Calculated properties

- InGaZnO4 in a low-density amorphous state at 5.24 g/cm³, O atom (of a hydroxyl; neighbours In at 2.14 Å (which has 5 O), In at 2.16 Å (5 O), Zn at 2.26 Å (5 O); H at 0.984 Å; 0.98 Å from the defect) at interstitial H (charge +1; as a hydroxyl; nearest metals In at 2.6 Å, Zn at 2.6 Å, Ga at 2.7 Å, In at 2.8 Å and Zn at 2.8 Å): HSE06 on r²SCAN geometries (remark: such values missed their lab check; a learned potential made the glass) C_Q (e²qQ/h) of ¹⁷O -5.06 MHz, quadrupole asymmetry parameter η 0.83
- amorphous ternary oxide containing gallium and zinc in a mole ratio of 5 to 1, O atom (bonded to 3 Ga; 3.90 Å from the defect) at interstitial H (charge +1; as a hydroxyl; nearest metals Ga at 2.5 Å, Zn at 2.6 Å, Ga at 2.8 Å, Ga at 3.4 Å and Zn at 3.5 Å): r2SCAN (remark: such values missed their lab check; a learned potential made the glass; includes a lasting rearrangement of the glass) C_Q (e²qQ/h) of ¹⁷O 5.85 MHz, quadrupole asymmetry parameter η 0.68